[r2SCAN+U] VTiO₄ (space group Cmmm, #65): avg. Bader charge (Ti) = 2.42 e, avg. Bader charge (V) = 2.26 e, avg. Bader charge (O) = -1.17 e
[r2SCAN] BaAg3Al2 (space group Cmcm): absorptive part of the interband relative permittivity at 0.5 eV = 67, absorptive part of the interband relative permittivity at 0.75 eV = 39, absorptive part of the interband relative permittivity at 1 eV = 28, absorptive part of the interband relative permittivity at 1.25 eV = 26, absorptive part of the interband relative permittivity at 1.5 eV = 22, absorptive part of the interband relative permittivity at 2 eV = 14
[r2SCAN] GaCu₅BaP₂ (space group P4/mmm, #123): N_5d(EF) of Ba in states/(eV·Ba atom) = 0.27, N_3d(EF) of Cu in states/(eV·Cu atom) = 0.10, N_4s(EF) of Ga in states/(eV·Ga atom) = 0.059, N_4p(EF) of Ga in states/(eV·Ga atom) = 0.59, N_3p(EF) of P in states/(eV·P atom) = 0.27
[r2SCAN+rVV10] La6MnBi2 (space group P-62m): Bader volume averaged over La sites = 30.2 Å³, Bader volume averaged over Mn sites = 33.7 Å³, Bader volume averaged over Bi sites = 44.5 Å³